{"formula": "zinc-blende SiGe", "sg": "F-43m", "xc": "HSE06@PBE", "theoretical widest DOS gap near the Fermi level E_F [eV]": 1.087, "theoretical E_gap (HOMO-LUMO) [eV]": 1.087, "experiment": "Si0.5Ge0.5 (alloy, amorphous): optical gap = 1.43 eV (film, hydrogenated a-Si,Ge:H, about 50 at.% Ge, magnetron sputtered, Tauc plot)"}
{"formula": "ZnCdMgTe3", "sg": "P3m1", "xc": "HSE06@PBE", "theoretical widest DOS gap near the Fermi level E_F [eV]": 1.756, "theoretical E_gap (HOMO-LUMO) [eV]": 1.756}